Computed values

a dielectric-dependent hybrid+SOC run on LaAl0.5In0.5O3/KNbO3 on KNbO3(001) (remark: this method failed a lab check: barrier for electrons) finished: conduction band lineup (KNbO3 measured from LaAl0.5In0.5O3) = -3.004 eV
DFT-r2SCAN run on film of Mg0.8Y0.2O1.1 on 4H-SiC (remark: a learned potential made the glass) finished: ρ (insulator) = 3.491 g cm⁻³, relative permittivity of the insulating film at optical frequencies = 3.137